Computed values

crystal, theory, n-SBH [eV]
Al3Sc(111)/MgO(110), r2SCAN+rVV10 with HSE06 band edges, 2.24